Computed values

Th diffusion along the coincidence interface of Ir(111) with TiN(001), matched at 16:11 surface cells, rotated by 4.3°, TiN strained by 3.6% and 0.3% | r²SCAN (remark: this method missed its lab check; an idealized interface) | Em of the Th–vacancy complex on Ir sites, ∥ [-101] 3.13 eV | Em of the Th–vacancy complex on Ir sites, ∥ [1-21] 3.13 eV